First-principles data

When a-InGaZnO₄:H_i (hydrogen forming a hydroxyl on oxygen bound to Ga, In and Zn at 1.98, 2.20 and 2.30 Å, closest other O 2.14 Å from H, charge state +1) is calculated with DFT-r2SCAN (remark: a learned potential made the glass; this method's wavenumbers just missed their lab check), the ω(O-H), harmonic stretch is 3664 cm-1, the O-H bond length is 0.969 Å and the H Bader charge is 0.58 e.